Simulation summary

| Formula | Space group | System | Method | Result |
|---|---|---|---|---|
| TaSiC$_2$ | P6$_3$mc | (11-20) surface, 8.0 Å film | DFT (PBEsol) | mean NN distance 1.904 Å; z$_{max}$ − z$_{min}$ of the slab's atomic positions 6.599 Å; minimum atomic pair distance r$_{min}$ 1.810 Å |
| Rh$_2$CoNi$_2$Al$_5$ | C2/m | (100) surface, 5.9 Å film | DFT (PBEsol) | mean NN distance 2.387 Å; z$_{max}$ − z$_{min}$ of the slab's atomic positions 4.533 Å; minimum atomic pair distance r$_{min}$ 2.280 Å |
| In$_2$GaAlSb$_4$ | Cm | (010) surface, 4.5 Å film | DFT (PBE) | mean NN distance 2.702 Å; z$_{max}$ − z$_{min}$ of the slab's atomic positions 3.052 Å; minimum atomic pair distance r$_{min}$ 2.644 Å |
| NiO$_8$Cl$_2$ | R-3 | freestanding sheet, 1 layer | rev-vdW-DF2 | mean NN distance 1.512 Å; geometric thickness (center to center of the outermost atoms) 6.361 Å; a-axis lattice constant 4.704 Å |
| IrSbS | Pmn2$_1$ | (100) surface, 3.8 Å film | DFT-LDA | mean NN distance 2.353 Å; z$_{max}$ − z$_{min}$ of the slab's atomic positions 2.779 Å; minimum atomic pair distance r$_{min}$ 2.237 Å |
| Ce$_2$ZrO$_6$ | P-3m1 | (10-10) surface, 13.0 Å film | DFT (PBEsol) | mean NN distance 2.160 Å; z$_{max}$ − z$_{min}$ of the slab's atomic positions 12.03 Å; minimum atomic pair distance r$_{min}$ 1.991 Å |
| RhCo$_2$ | P-3m1 | (11-20) surface, 5.2 Å film | DFT (PBE) | mean NN distance 2.420 Å; z$_{max}$ − z$_{min}$ of the slab's atomic positions 3.955 Å; minimum atomic pair distance r$_{min}$ 2.365 Å |
| SrB$_6$ | Pm-3m | (110) surface, 8.8 Å film | DFT (PBEsol) | mean NN distance 1.867 Å; z$_{max}$ − z$_{min}$ of the slab's atomic positions 7.597 Å; minimum atomic pair distance r$_{min}$ 1.626 Å |
| MnFeCo | Fmm2 | (100) surface, 5.5 Å film | DFT (PBEsol) | mean NN distance 2.347 Å; z$_{max}$ − z$_{min}$ of the slab's atomic positions 4.500 Å; minimum atomic pair distance r$_{min}$ 2.304 Å |
| Pb$_2$SSe | R-3m | (11-20) surface, 6.5 Å film | DFT (PBE) | mean NN distance 2.926 Å; z$_{max}$ − z$_{min}$ of the slab's atomic positions 4.300 Å; minimum atomic pair distance r$_{min}$ 2.878 Å |
| Pb$_2$SeTe | R-3m | (11-20) surface, 9.0 Å film | DFT (PBE) | mean NN distance 2.933 Å; z$_{max}$ − z$_{min}$ of the slab's atomic positions 7.131 Å; minimum atomic pair distance r$_{min}$ 2.879 Å |
| Ga5AlN6 | P31m | (10-10) surface, 4.8 Å film | r2SCAN meta-GGA | mean NN distance 1.861 Å; z$_{max}$ − z$_{min}$ of the slab's atomic positions 3.243 Å; minimum atomic pair distance r$_{min}$ 1.841 Å |
| gamma-CuBr | - | (110) surface, 6.1 Å film | DFT (PBE) | mean NN distance 2.377 Å; z$_{max}$ − z$_{min}$ of the slab's atomic positions 4.636 Å; minimum atomic pair distance r$_{min}$ 2.348 Å |
| Mg$_3$Ru$_2$ | P4$_1$32 | (001) surface, 5.2 Å film | DFT (PBE) | mean NN distance 2.622 Å; z$_{max}$ − z$_{min}$ of the slab's atomic positions 4.806 Å; minimum atomic pair distance r$_{min}$ 2.406 Å |
| SnPbSSe | P3m1 | (11-20) surface, 6.1 Å film | DFT (PBEsol) | mean NN distance 2.619 Å; z$_{max}$ − z$_{min}$ of the slab's atomic positions 3.918 Å; minimum atomic pair distance r$_{min}$ 2.531 Å |
| LiGaO$_2$ | I4$_1$/amd | (001) surface, 6.4 Å film | DFT (PBEsol) | mean NN distance 1.979 Å; z$_{max}$ − z$_{min}$ of the slab's atomic positions 4.700 Å; minimum atomic pair distance r$_{min}$ 1.918 Å |